Mg₂CuGe [P2₁/m] by r2SCAN meta-GGA => quadrupole coupling size (Ge) 40.1 MHz, highest NQR line (Ge) 6.39 MHz
KLiWBr₆ [P-31c] by r2SCAN+U+rVV10 => volume 31 Å³ per atom